Compound & Symmetry & Case & Functional & Remark & Result \\
\hline
Ag$_2$Al$_2$Se$_3$Te & C2 & (001) biaxial strain, ε = -2% & PET-OMAD-S (machine-learned potential) & - & cell volume per atom 25.0 Å³/atom \\
Sc$_4$AsSb$_2$Bi & P2/m & (001) biaxial strain, ε = -1.2% & DFT-HSE06 & - & cell volume per atom 24.1 Å³/atom \\
BaAs$_2$ & P2$_1$/m & - & DFT-r2SCAN & - & lowest zone-center optical phonon frequency (negative if imaginary) 48.86 cm-1 \\
Sr2SSe & R3m & - & PET-OMat-S+D3(BJ) (machine-learned potential) & - & energy relative to the P4/mmm phase 74.92 meV/atom \\
CsPN2 & Fd-3m & - & MACE-MPA-0 (machine-learned potential) & - & lowest zone-center optical phonon frequency (negative if imaginary) 136.3 cm-1 \\
TaWTi$_2$S$_8$ & P3m1 & - & r2SCAN+rVV10 & doubtful: it includes the strain energy of another functional's geometry & ΔH$_f$ -1.25 eV per atom \\
TiCoSb & P4/nmm & - & HISS+SOC & - & lowest zone-center optical phonon frequency (negative if imaginary) 93.88 cm-1 \\
Cu$_2$Zn$_4$GeSi & P$\bar{6}$m2 & - & DFT-HSE06 & - & electronic density of states near the Fermi level (within about 0.2 eV) 0.260 states/eV per atom \\